DFT results

crystal, case, method, remark, per-cell infrared absorption intensity for light polarized normal to the surface [km/mol]
clean Cu(111) surface, "band of the C-C stretch of CH bonded to two C (mixed with the C-C stretch of CH bonded to two C and Cu; the 2nd highest in wavenumber of 3 such; one mode per cell) at the reacting site after the step aniline → NHPh* + H* (aniline dissociates at a bond to H), slab model with a cell area of 0.9 nm²", DFT-PBEsol, not checked against measurements; the product may have lower forms, 0.1